Mg₃NiO₄ [Pm3̄m, No. 221] | HSE06+D3 | atomic volume: 9 A^3/atom
NaIrSi₃ [I4mm, No. 107] | r2SCAN meta-GGA | density: 5.98 g/cc | cohesive energy: 4.72 eV atom⁻¹ | electronic DOS g(E_F): 0.33 per eV per atom
Hf₅BeTe₂ [I4/mcm, No. 140] | r2SCAN+rVV10 | formation energy per atom: -0.4 eV atom⁻¹
GdRhBi [F-43m] | r2SCAN meta-GGA | largest atom-resolved magnetic moment: 7.12 μ_B | magnetic polarization J: 1.19 T | Fermi-level spin polarization magnitude: 32 % | ferromagnetic stabilization energy relative to the lowest competing magnetic order: 11 meV per magnetic atom